Computed values

Crystal  Space group  System  Functional  Result
I6 In1 Sr2 Tl1  R3  neutral interstitial iodine, 30-site supercell  r²SCAN  net spin magnetisation per cell 0.996 μB; maximum site-projected spin moment 0.298 μB
Ca1 Ru1 Zn1  C2/m  lanthanum-for-calcium substitution, substitution level 1/12  r2SCAN+SOC  density of states within about 0.4 eV of the Fermi energy 0.609 states/eV per atom
Rh1 Ta4  -  (110)-oriented film, thickness ≈ 10 Å, indexed as {310} in the underlying cubic cell, Nb substituted for the outermost Ta  r²SCAN  density of states within about 0.2 eV of the Fermi energy 1.198 states/eV per atom
Mo3 Ta13  Amm2  -  r²SCAN  lattice parameter along the a axis 6.535 Å; unit-cell parameter b 9.189 Å; lattice constant c 9.348 Å